First-principles data

With rev-vdW-DF2//r2SCAN+rVV10, we obtain for the reaction O-Al(OMe)2* + H2O → O-Al(OH)(OMe)* + MeOH (co-reactant's ligand exchange; following O-H* + Al(OMe)3 → O-Al(OMe)2* + MeOH; the grafted Al is bonded to one O and one OH of the surface) on α-cristobalite SiO2(101) slab with 4.9 single Si–OH groups per square nanometer of surface (A_cell = 1.63 nm²) (remark: r2SCAN+rVV10 missed its lab check on barriers; the path ends above the lowest product, and the step's own rise may be far lower) a maximum rise in energy from any state to a later one on the full reaction and desorption profile of 2.04 eV.